With r2SCAN+D3(BJ), we obtain for a (010)-oriented surface of Sn2Si3CGe4 [Cm] (d_slab = 5.8 Å) an electron work function of 4.60 eV.
With PBE, we obtain for a bismuth-for-manganese substitution in MnS [I-4m2] (site fraction 1/16) an energy of substitution of 2.14 eV.